Calculated properties

At the r²SCAN level, cleavage along a (100) plane doped with La at Cu sites in Cu (Fm$\bar{3}$m) (1 La per 4 primitive in-plane unit cells (planar density 3.92 × 10¹⁴ cm⁻²), electrically neutral cell, fracture plane between layers initially 1.79 Å apart) (remark: not checked against measurements) shows a change in the rigid work of separation per La atom (from the pure crystal's) of -1.49 eV, a peak traction (in rigid separation) of 16.0 GPa and a relative change in the peak traction (from the pure crystal's) of -31.9 %.